Simulation summary

a Ge vacancy with added H near the interface of pseudomorphic Si0.5Ge0.5 on Si(001), 3.5 Å into the Si0.5Ge0.5 from interface 1 by DFT-HSE06 (remark: one site in one model; a nearby site is lower; a lower state of another sort isn't counted; not checked against measurements) -> EB for H relative to H_i 8.1 Å into Si₀.₅Ge₀.₅ (EF at Si₀.₅Ge₀.₅ VBM, EB > 0 bound) 1.87 eV